Q: What does r²SCAN give for LaAsS (Pnma, No. 62)?
A: The lattice parameter a is 17.81 Å, the cell parameter along the b axis is 3.976 Å and the lattice parameter c is 4.079 Å.

Q: What does GGA-PBEsol give for BaSbGaS4 (P2_1/m, No. 11)?
A: The lattice parameter a is 6.754 Å, the cell parameter along the b axis is 6.668 Å and the lattice parameter c is 8.379 Å.

In the lab, SnMo6Se8 (R-3) shows a = 9.56, c = 11.83 Å (rhombohedral, hexagonal axes).
Task: estimate the r²SCAN result for Chevrel-phase SnMo6Se8.
Answer: lattice parameter a 9.627 Å and lattice parameter c 11.94 Å

Q: What does GGA-PBEsol give for a (001) film of Au3In (about 10 Å thick)?
A: The lattice parameter a is 4.713 Å, the cell parameter along the b axis is 5.925 Å, the mean nearest-neighbour distance is 2.811 Å and the thickness d from the bottommost to the topmost atom is 8.299 Å.

Q: What does r²SCAN give for Mg3Ba4 (Cmmm, No. 65)?
A: The lattice parameter a is 6.882 Å, the cell parameter along the b axis is 11.98 Å and the lattice parameter c is 7.429 Å.

Q: What does GGA-PBEsol give for an Au-for-Pt substitution (AuPt) (next to 3 Ni and 9 Pt) in Ni2Pt3Co2 (R3m, No. 160) (Au doping level: 8.33%)?
A: The lattice parameter a is 2.650 Å, the lattice parameter c is 44.30 Å, the mean dopant-site bond length (CN = 12) is 2.712 Å and the relative variation of the volume per atom is 0.545 %.

Task: estimate the r²SCAN result for Cu substituting for Ni in gamma′-Ni3Al (Pm-3m) (1 in 24).
Answer: lattice parameter a 3.530 Å, mean dopant-site bond length (CN = 12) 2.510 Å and relative variation of the volume per atom 0.286 %

Task: estimate the r²SCAN+rVV10 result for an As-for-Mo substitution (AsMo) in α-MoO3 (Pnma, No. 62) (As doping level: 25%).
Answer: lattice parameter a 13.50 Å, cell parameter along the b axis 3.660 Å, lattice parameter c 3.917 Å, mean dopant-site bond length (CN = 4) 1.800 Å and relative variation of the volume per atom -2.247 %

Q: What does GGA-PBEsol give for Zn substituting for Ag in Ag4Al (C2/m) (1 in 24)?
A: The lattice parameter a is 8.953 Å, the cell parameter along the b axis is 4.024 Å, the lattice parameter c is 6.377 Å, the mean dopant-site bond length (CN = 12) is 2.821 Å and the relative variation of the volume per atom is -0.548 %.

Task: estimate the r²SCAN result for a Sb-for-S substitution (SbS) in Ti2S3 (R-3, No. 148) (substituted fraction x = 1/18).
Answer: lattice parameter a 5.969 Å, lattice parameter c 17.49 Å, mean dopant-site bond length (CN = 4) 2.722 Å and relative variation of the volume per atom 2.062 %

Q: What does GGA-PBEsol give for a (010) film of Mg2BN2Br (about 10 Å thick)?
A: The lattice parameter a is 6.456 Å, the cell parameter along the b axis is 9.145 Å, the mean nearest-neighbour distance is 1.766 Å and the thickness d from the bottommost to the topmost atom is 8.606 Å.

Q: What does r²SCAN give for a Be-for-Mn substitution (BeMn) in L12 Ni3Mn (Pm-3m, No. 221) (substituted fraction x = 1/8)?
A: The lattice parameter a is 3.530 Å, the mean dopant-site bond length (CN = 12) is 2.447 Å and the relative variation of the volume per atom is -1.569 %.

Q: What does r²SCAN give for BiBa4Se2 (I4_1/amd, No. 141)?
A: The lattice parameter a is 10.68 Å and the lattice parameter c is 10.46 Å.

When FeBe12 (I4/mmm) is measured, a = 7.253, c = 4.232 Å (ThMn12 type).
Q: What does GGA-PBEsol give for FeBe12 (I4/mmm, No. 139)?
A: The lattice parameter a is 7.109 Å and the lattice parameter c is 4.061 Å.

Q: What does r²SCAN give for AlPt6Y2 (C2/m, No. 12)?
A: The lattice parameter a is 9.595 Å, the cell parameter along the b axis is 5.576 Å, the lattice parameter c is 6.239 Å, the density is 14.11 g/cm³, the mean nearest-neighbour distance is 2.585 Å and the β (conventional cell) is 104.1 °.

Task: estimate the r²SCAN result for CrLiSe2 (R-3m, No. 166).
Answer: lattice parameter a 3.698 Å, lattice parameter c 18.81 Å, density 4.850 g/cm³, mean nearest-neighbour distance 2.604 Å and closest atom–atom distance 2.555 Å